Computed values

Formula	Case	Theory	Remark	Result
gaseous Mn(MeCp)(CO)	name: carbonyl(methylcyclopentadienyl)manganese	ωB97X-D3(BJ)	-	shortest centre–ligand Mn–C bond distance 1.902 Å; maximum centre-to-ligand Mn–C distance 2.358 Å; C-Mn-MeCp angle 153 degrees
gaseous Mn(allyl)2	-	PBE0-D3(BJ)	a ground state's spin is unsure	shortest center-to-ligand Mn-C distance 1.994 Å; maximum centre–ligand Mn–C bond distance 2.152 Å; q_IAO of the central Mn 1.07 e; Bader charge of the central Mn atom 1.05 e
gaseous MnCp(CO)2(OH2)	-	PBE0-D3(BJ)	-	shortest center-to-ligand Mn-C distance 1.765 Å; maximum centre–ligand Mn–C bond distance 2.163 Å; interatomic distance between the central manganese atom and the oxygen atom of the ligand 2.122 Å; q_IAO of the central Mn 0.63 e; Bader charge of the central Mn atom 0.98 e
gaseous Mn(MeCp)⁺	sextet, cation of: (methylcyclopentadienyl)manganese	ωB97X-D3(BJ)	-	shortest centre–ligand Mn–C bond distance 2.248 Å; maximum centre-to-ligand Mn–C distance 2.273 Å